{"compound": "NbN", "space_group": "P-6m2, hexagonal", "system": "F trapped at a vacancy of N", "method": "RPBE on rescaled r2SCAN geometries", "remark": "not checked against measurements", "log₁₀ cv for 50% F trapping at 100 °C (cv in vacancies per host atom)": -48.9, "log₁₀ cv for 50% F trapping at 400 °C (cv in vacancies per host atom)": -27.4, "log₁₀ cv for 50% F trapping at 800 °C (cv in vacancies per host atom)": -17.5}